Computed values

Compound, Case, Theory, Result
reactant complex of the gas-phase ligand exchange MoCp(CO)2(NO) + AlH3 → MoH(CO)2(NO) + AlH2Cp, singlet state, ωB97X-D3(BJ), "entropy minus the summed entropies of the isolated reactants, all at 1 bar and 298 K -147.2 J/(mol K); O–Al distance for the extra bond between the two reactants 2.01 Å; MBO(O–Al) for the additional bond between reactants 1 and 2 0.43; net charge of the first reactant fragment from Hirshfeld population analysis 0.29 e"
pre-reactive complex for the protonolysis reaction NbBr5 + HCOOH → Nb(HCOO)Br4 + HBr in the gas phase, singlet state, ωB97X-D3(BJ), "entropy minus the summed entropies of the isolated reactants, all at 1 bar and 298 K -158.8 J/(mol K); net charge of the first reactant fragment from Hirshfeld population analysis -0.15 e"
complex of RhCl(PF3)2 with atomic hydrogen that precedes the gas-phase abstraction yielding Rh(PF3)2 and HCl, doublet state, ωB97X-D3(BJ), "entropy minus the summed entropies of the isolated reactants, all at 1 bar and 298 K -92.4 J/(mol K); Rh–H distance for the extra bond between the two reactants 1.56 Å; MBO(Rh–H) for the additional bond between reactants 1 and 2 0.80; net charge of the first reactant fragment from Hirshfeld population analysis 0.06 e; net unpaired spin population on the atoms from the first reactant 1.01"
product complex of the vapor-phase ligand redistribution NbBr5 + Al(CH3)2Cl → NbBr4Cl + Al(CH3)2Br, singlet state, ωB97X-D3(BJ), "entropy minus the summed entropies of the isolated reactants, all at 1 bar and 298 K -179.7 J/(mol K); Br–Al distance for the extra bond between the two reactants 2.45 Å; MBO(Br–Al) for the additional bond between reactants 1 and 2 0.56; net charge of the first reactant fragment from Hirshfeld population analysis 0.13 e"